tetragonal BaPb3Ca4Te8 [#139] / PBEsol / formation energy -1.16 eV/atom